Calculated properties

bare Ru(0001) versus hydroxylated monoclinic ZrO2(-111), with 4.5 bridging OH per nm², initial uptake of tricarbonyl(trimethylenemethane)ruthenium after the inhibitor butanal (100 Pa; a full layer wherever it stays), precursor at 10 Pa
functional: transition-state theory on optB88-vdW//r²SCAN+rVV10 (no better than guessing on published processes)
remark: r2SCAN+rVV10 missed its lab check on sticking probabilities; first steps on ideal surfaces, not a film's selectivity; the limits are for a further step that takes 1 s or no time; this approach missed its lab check on selectivity; uptake on Ru(0001) may be too high; uptake on ZrO2 is rough
lower limit of log_10[R_uptake(Ru(0001))/R_uptake(ZrO2)] at 150 °C: -3.5
lower limit of log_10[R_uptake(Ru(0001))/R_uptake(ZrO2)] at 250 °C: -2.9
lower limit of log_10[R_uptake(Ru(0001))/R_uptake(ZrO2)] at 350 °C: -2.4
orders of magnitude by which uptake on Ru(0001) is faster than on ZrO2 at 150 °C, upper limit: 0.6
orders of magnitude by which uptake on Ru(0001) is faster than on ZrO2 at 250 °C, upper limit: 2.8
orders of magnitude by which uptake on Ru(0001) is faster than on ZrO2 at 350 °C, upper limit: 2.6